Simulation summary

Eliashberg theory (on r²SCAN's linear response, with PBEsol's spin-orbit correction) gives Zr₃TlN in Cmcm, orthorhombic a λ⟨ω²⟩ (r2SCAN, with any SOC correction) of 230 meV² and a r2SCAN logarithmically averaged phonon energy ħω_log, with the spin-orbit coupling correction if any of 17.1 meV. DFT-r2SCAN gives CaZnGa in Imm2 a λ⟨ω²⟩ (r2SCAN, with any SOC correction) of 86 meV² and an Allen–Dynes logarithmic average frequency of 13.6 meV. DFT-r2SCAN gives Y$_4$N$_3$ in R$\bar{3}$m a λ⟨ω²⟩ (r2SCAN, with any SOC correction) of 284 meV² and a r2SCAN logarithmically averaged phonon energy ħω_log, with the spin-orbit coupling correction if any of 30.4 meV. DFT-r2SCAN predicts that B2 nickel monoaluminide in Pm$\bar{3}$m has a λ⟨ω²⟩ (r2SCAN, with any SOC correction) of 159 meV² and a r2SCAN logarithmically averaged phonon energy ħω_log, with the spin-orbit coupling correction if any of 20.2 meV. Eliashberg theory (on r²SCAN's linear response, with PBEsol's spin-orbit correction) gives Ta$_3$B$_4$ in Immm a λ⟨ω²⟩ (r2SCAN, with any SOC correction) of 811 meV² and an Allen–Dynes logarithmic average frequency of 29.9 meV. Eliashberg theory (on r²SCAN's linear response, with PBEsol's spin-orbit correction) predicts that Zr$_5$Sb$_3$S in P6$_3$/mcm has a λ⟨ω²⟩ (r2SCAN, with any SOC correction) of 157 meV² and a r2SCAN logarithmically averaged phonon energy ħω_log, with the spin-orbit coupling correction if any of 14.1 meV. DFT-r2SCAN predicts that Ti8C5 in R-3m has a λ⟨ω²⟩ (r2SCAN, with any SOC correction) of 417 meV² and a r2SCAN logarithmically averaged phonon energy ħω_log, with the spin-orbit coupling correction if any of 38.9 meV. DFT-r2SCAN predicts that Ti$_2$Ga$_3$Al in Cmmm has a λ⟨ω²⟩ (r2SCAN, with any SOC correction) of 157 meV² and an Allen–Dynes logarithmic average frequency of 22.9 meV. DFT-r2SCAN predicts that r-TiAl$_2$ has a λ⟨ω²⟩ (r2SCAN, with any SOC correction) of 168 meV² and a r2SCAN logarithmically averaged phonon energy ħω_log, with the spin-orbit coupling correction if any of 28.6 meV. Eliashberg theory (on r²SCAN's linear response, with PBEsol's spin-orbit correction) predicts that Sc$_2$BiO in P4/nmm has a λ⟨ω²⟩ (r2SCAN, with any SOC correction) of 273 meV² and a r2SCAN logarithmically averaged phonon energy ħω_log, with the spin-orbit coupling correction if any of 17.8 meV. Eliashberg theory (on r²SCAN's linear response, with PBEsol's spin-orbit correction) gives La$_2$NiGaSn$_5$ in Amm2 a λ⟨ω²⟩ (r2SCAN, with any SOC correction) of 70 meV² and a r2SCAN logarithmically averaged phonon energy ħω_log, with the spin-orbit coupling correction if any of 10.4 meV. DFT-r2SCAN predicts that Sc$_5$O$_7$ in C2/m has a λ⟨ω²⟩ (r2SCAN, with any SOC correction) of 654 meV², a r2SCAN logarithmically averaged phonon energy ħω_log, with the spin-orbit coupling correction if any of 39.8 meV and a thermodynamic critical field μ₀H_c(T = 0 K) of 0 mT. DFT-r2SCAN gives Cu$_7$Ag in Pmmm a λ⟨ω²⟩ (r2SCAN, with any SOC correction) of 49 meV² and a r2SCAN logarithmically averaged phonon energy ħω_log, with the spin-orbit coupling correction if any of 16.6 meV. DFT-r2SCAN gives Sc$_3$GeSe$_2$ in Immm a λ⟨ω²⟩ (r2SCAN, with any SOC correction) of 126 meV², a r2SCAN logarithmically averaged phonon energy ħω_log, with the spin-orbit coupling correction if any of 21.8 meV and a thermodynamic critical field μ₀H_c(T = 0 K) of 0 mT. Eliashberg theory (on r²SCAN's linear response, with PBEsol's spin-orbit correction) gives NbPt$_2$ in Immm a λ⟨ω²⟩ (r2SCAN, with any SOC correction) of 134 meV² and an Allen–Dynes logarithmic average frequency of 15.5 meV. DFT-r2SCAN gives BaNb$_4$O$_6$ in P4/mmm a λ⟨ω²⟩ (r2SCAN, with any SOC correction) of 352 meV² and an Allen–Dynes logarithmic average frequency of 29.5 meV. DFT-r2SCAN gives Sr$_2$CuGeSi$_2$ in Fmmm a λ⟨ω²⟩ (r2SCAN, with any SOC correction) of 68 meV² and a r2SCAN logarithmically averaged phonon energy ħω_log, with the spin-orbit coupling correction if any of 19.5 meV. DFT-r2SCAN predicts that Sr$_2$Cu$_2$In in Immm has a λ⟨ω²⟩ (r2SCAN, with any SOC correction) of 43 meV² and a r2SCAN logarithmically averaged phonon energy ħω_log, with the spin-orbit coupling correction if any of 9.5 meV. DFT-r2SCAN gives Zr$_3$InN in Cmcm a λ⟨ω²⟩ (r2SCAN, with any SOC correction) of 225 meV² and an Allen–Dynes logarithmic average frequency of 19.0 meV. DFT-r2SCAN gives YZrB$_4$ in P6/mmm a λ⟨ω²⟩ (r2SCAN, with any SOC correction) of 805 meV² and a r2SCAN logarithmically averaged phonon energy ħω_log, with the spin-orbit coupling correction if any of 43.2 meV.